LDA predicts that Ruddlesden-Popper Ba5Sn4O13 (stress-free, space group I4/mmm, the ideal Ruddlesden-Popper cell's axes a ≤ b) (remark: the same calculation in r2SCAN+rVV10 missed its lab check) has a soft-mode frequency along a of 127 cm-1, a soft-mode frequency along b of 127 cm-1, a soft-mode frequency along c of 137 cm-1, a soft-mode share of the ionic permittivity along a of 0.40, a soft-mode share of the ionic permittivity along b of 0.40 and a soft-mode share of the ionic permittivity along c of 0.35.
BEEF-vdW + harmonic transition-state theory on rescaled rev-vdW-DF2 geometries and vibrations gives outward H diffusion at TaSi<sub>2</sub>(10-12) (Si-terminated) (at 9.8 H nm⁻² (10 in the cell), for the most weakly bound atom with the others left on the surface: lowest-energy site down to 2.15 Å → lowest-energy surface site, tunneling ignored) (remark: not checked against measurements; metastable, as a structure with another adatom moved lies lower) a log10 of the rate constant in s⁻¹ (200 °C) of 11.1, a log10 of the rate constant in s⁻¹ (300 °C) of 11.4 and a log10 of the rate constant in s⁻¹ (400 °C) of 11.7.
HSE06 on r2SCAN geometries predicts that In substituting for B at the B core of a 30° Shockley partial in cubic boron arsenide (F-43m) (Burgers vector 1/6⟨112⟩, line along ⟨110⟩, glide plane (111), core structure: glide set, with its core atoms paired along the line, one defect per 13.5 Å of line) (remark: the same calculation in r2SCAN missed its lab check in Si) has a binding energy to the dislocation (positive if they attract, charge 0) of 1.14 eV.
ωB97M-V/SMD//B3LYP-D4 gives the transition state in the aqueous cleavage of the Ti-O bond of Ti(OH)3-OTi(OH)3 (a cluster model of TiO2) by water (helped by NH3) (3 further explicit waters, etchant at 1 mol/L, hydrolysis; at this point: Ti-O breaks) a Ti-O Wiberg bond order (bond to the leaving group) of 0.06.
PBE0-D3(BJ)//ωB97X-D3(BJ) gives the protolytic elimination of CH<sub>4</sub> from In(CH<sub>3</sub>)<sub>2</sub>(NH<sub>2</sub>) + NH<sub>3</sub> to form In(CH<sub>3</sub>)(NH<sub>2</sub>)<sub>2</sub> in the gas phase (remark: the same calculation in ωB97M-V missed its lab check on activation energies) an activation enthalpy at 298 K (from separated reactants, singlet path) of 80.1 kJ/mol.
r2SCAN on HSE06 geometries predicts that the iron–zinc complex (Fe<sub>Ga</sub>–Zn<sub>Ga</sub>) in β-gallium(III) oxide (charge +1, spin 3/2, on the Ga site with 4 O at a mean 1.84 Å and the Ga site with 6 O at a mean 2.00 Å, about C1 symmetry, nucleus: O with 1 Fe at 1.90 Å and 3 Ga at 1.92 to 2.17 Å, 1.9 Å from the atom with the most spin) (remark: the ground state is unsure) has a quadrupole coupling eQVzz/h of ¹⁷O of -4.72 MHz and a net spin on the atom (in its Voronoi cell) of -0.029 electrons.
TASK on r2SCAN geometries predicts that 4H-SiC (P63mc) with Mn on 6.25% of the Si sites (3.0×10²¹ cm⁻³) (periodic array of neutral dopants, site beside 4 C (quasi-cubic), at the undoped r2SCAN lattice, site symmetry 3m, no spin-orbit coupling) (remark: not checked against measurements; another form is close in energy, and other methods may prefer it) has a magnetic moment per dopant of 3 μB, a magnetic moment on Mn of 3.30 μB and a magnetic moment on Mn's neighbors of -0.50 μB.
r2SCAN+rVV10 predicts that a ferroelectric Pca2_1 Hf<sub>0.5</sub>Zr<sub>0.5</sub>O<sub>2</sub>(111) film sandwiched between Ru(0001) electrodes under short-circuit conditions (film 6 cation planes thick, ordered alloying, hcp Ru at the film's in-plane lattice constant, sharp monodomain, cubic fluorite reference for P, Pt monolayer substituting the top electrode's film-side first plane, polarization pointing from the top interface toward the bottom) (remark: not checked against measurements) has an out-of-plane electric field in the film (negative if it opposes the polarization) of -1.8 MV/cm.
PBEsol predicts that the band of the wag of SiH2 bonded to two O (mixed with the antisymmetric Si-O stretch of O bonded to Ga and Si; one mode per cell) at the reacting site after the step O-H* + O-SiH2(NHtBu)* → (O)2SiH2* + tBuNH2 (earlier: SiH2(NHtBu)2 binds at O-H and loses NHtBu as tBuNH2) on amorphous InGaZnO<sub>4</sub> with 6.9 OH/nm² (1.2 nm² surface cell) (remark: such values missed their lab check in r2SCAN+rVV10; one small patch, and a learned potential made the glass; the product may have lower forms) has a harmonic wavenumber of 890 cm-1.
PBEsol + Kubo-Greenwood gives randomly placed Si atoms on Al sites in NiAl (Pm-3m) (25.0 per 100 lattice sites, or 50% of the Al sites, atoms at rest, averaged over directions) a residual resistivity of 13.0 μΩ cm and a residual resistivity per defect concentration of 0.52 μΩ cm per % of sites.
r²SCAN gives polar orthorhombic (Pca21) HfO2 with Gd on 12.5% of the cation sites and compensating vacancies on 3.12% of the O sites (clamped to the polar phase's (001) plane at 0% biaxial strain, in its own lowest orientation, one quasi-random Hf28Gd4O62 cell) (remark: not checked against measurements) an energy relative to the polar Pca21 film of 0.0 meV per formula unit.
r2SCAN ΔSCF predicts that a vacancy of Be next to interstitial H in wurtzite BeO (P63mc) (charge -1, atom: Be with 4 O at 1.57 to 1.69 Å, 2.6 Å from the defect) (remark: such values missed their lab check, which had only other elements; functionals differ on Be's initial-state shifts) has an initial-state part of the Be 1s shift (relative to the perfect crystal) of -1.00 eV and a final-state (screening) part of the Be 1s shift (relative to the perfect crystal) of 0.00 eV.
HSE06 on r2SCAN geometries gives a Ga atom (bonded to 4 O; 3.60 Å from the defect) at an O vacancy (charge 0; the missing O was bonded to 1 In and 2 Ga; nearest metals Ga at 1.6 Å, In at 1.7 Å, Ga at 2.8 Å, Ga at 3.2 Å and Ga at 3.6 Å) in amorphous 2:3:1 indium-gallium-zinc oxide (remark: such values missed their lab check; a learned potential made the glass; includes a lasting rearrangement of the glass) a quadrupole coupling C_Q of ⁷¹Ga of -16.0 MHz.
PBEsol on HSE06 geometries gives cobalt incorporated on the lanthanum sublattice (Co<sub>La</sub>) in hexagonal lanthana (charge +3, spin 5/2, about Cs symmetry, nucleus: La with 6 O at 2.33 to 2.63 Å, 3.56 Å from the atom with the most spin) (remark: a lower, rearranged state exists; not a gapped ground state in this method) a net spin on the atom (in its Voronoi cell) of 0.007 electrons.
PBEsol on HSE06 geometries predicts that an N vacancy (charge 0; spin moment 1 μB; 4.3 Å into the amorphous Si3N4 from the interface; nearest its centre are Si at 1.6 Å, Si at 1.7 Å and Si at 2.0 Å) in a stack of Si<sub>3</sub>N<sub>4</sub>-covered Si(001) (remark: atoms' shifts narrowly missed their lab check; one small model of the interface) has an initial-state N 1s binding-energy shift caused by the defect (one atom 3.6 Å from the defect's centre) of 0.07 eV, an initial-state Si 2p binding-energy shift caused by the defect (one atom 3.6 Å from the defect's centre) of -0.08 eV and an initial-state Si 2p binding-energy shift caused by the defect (one atom 3.7 Å from the defect's centre) of 0.03 eV.
LAK on r2SCAN geometries gives InN (P63mc) with Sn on 6.25% of the In sites (2.0×10²¹ cm⁻³) (periodic array of neutral dopants, at the undoped r2SCAN lattice, no spin-orbit coupling) (remark: not checked against measurements) a number of free electrons per dopant of 1.